DFT results

When Mg3Cd5S5Te3 (P3m1) is calculated with PBEsol, the bulk modulus is 49 GPa. We ran PET-MAD-S 1.6 (machine-learned potential) on tetragonal ZnIn₆SiN₈ (P4̄2m) and found that its bulk modulus is 149 GPa. When MgZrIrNi (F-43m) is calculated with HSE06, the bulk modulus is 159 GPa. When cubic MgZrPdAg (F4̄3m) is calculated with EAM (force field), the bulk modulus is 121 GPa. We ran PBEsol on MoNi2 (Cmcm) and found that its bulk modulus is 260 GPa. We ran PBEsol on monoclinic ordered In₀.₅Ga₀.₅As₀.₂₅Sb₀.₅P₀.₂₅ (Pm) and found that its bulk modulus is 55 GPa. When monoclinic Cs₃RbAu₂HCl (Pm) is calculated with PBEsol, the bulk modulus is 11 GPa. When Na2ZnOTe (P4/mmm) is calculated with PBEsol, the bulk modulus is 47 GPa. When TaTiPd2 (P4mm) is calculated with PBEsol, the bulk modulus is 193 GPa. We ran PBEsol on LaCo2In2B (P4/mmm) and found that its bulk modulus is 117 GPa. When α-VIr is calculated with PBEsol, the bulk modulus is 302 GPa. When monoclinic HfZr₂S₆ (C2/m) is calculated with MACE-MPA-0+D3(BJ) (machine-learned potential), the bulk modulus is 48 GPa. We ran PET-OMat-S (machine-learned potential) on orthorhombic ZrTa₂C (Cmmm) and found that its bulk modulus is 188 GPa. We ran PBEsol on rhombohedral Ag₂SrCdCl₆ (R3) and found that its bulk modulus is 42 GPa. When tetragonal CaPdNiP₂ (I4̄m2) is calculated with PET-OMat-S (machine-learned potential), the bulk modulus is 112 GPa. We ran PBEsol on triclinic SrAu₂SiS₃Se (P1) and found that its bulk modulus is 31 GPa. We ran PET-OMAD-S (machine-learned potential) on Y2CuAl (P4/mmm) and found that its bulk modulus is 65 GPa. When trigonal BaSnWO₆ (P312) is calculated with MACE-MPA-0 (machine-learned potential), the bulk modulus is 81 GPa. We ran HSE06 on tetragonal Pt₄Zn (I4/m) and found that its bulk modulus is 232 GPa. We ran PET-OMat-S (machine-learned potential) on hexagonal BaCdCu (P6̄m2) and found that its bulk modulus is 32 GPa. When CoGa (R-3m) is calculated with PBEsol, the bulk modulus is 202 GPa. When monoclinic Cu₂CdSnSeS₃ (Cm) is calculated with PBEsol, the bulk modulus is 72 GPa. We ran PBEsol on monoclinic LaAlSe₂ (P2₁/m) and found that its bulk modulus is 63 GPa. We ran PBEsol on orthorhombic Zr₅Al (Cmmm) and found that its bulk modulus is 102 GPa.